DFT results

At the DFT-HSE06 level, BaSrY2Se6 (Cm) shows a theoretical direct gap E_g,dir of 3.035 eV.
According to DFT-HSE06, Sc2VC2 (C2/c) has a ΔE_f of -0.68 eV per atom.
At the DFT-r2SCAN level, MgCa2Te3 (No. 164) shows a theoretical direct gap E_g,dir of 2.925 eV.
According to DFT-PBEsol, BiSrCsBr6 (No. 149) (-1.6% biaxial strain in the (11-20) plane) has an average high-frequency dielectric constant of 3.163 and a zero-frequency electronic refractive index (directional average) of 1.778.
According to DFT-PBEsol, Al3ZnHf3Si2 (No. 189) (remark: without LO-TO splitting) has a highest phonon wavenumber at q = 0 (without LO–TO splitting) of 376 cm⁻¹.
According to DFT-HSE06, NiAg3In2 (Pm) (on the lattice of AuAg3In2) has a theoretical bandgap of 0.00 eV.
At the DFT-PBEsol level, HfHgCl6 (No. 148) (+4.5% uniaxial strain along [0001], other dimensions held) shows an E(ε) − E(0) of 6.783 meV atom⁻¹ and a uniaxial normal stress (compression negative) of 1.856 GPa.
At the DFT-PBEsol level, MgCdSe2 (P-4m2) (-2.4% biaxial strain in the (001) plane) shows a theoretical bandgap of 1.38 eV.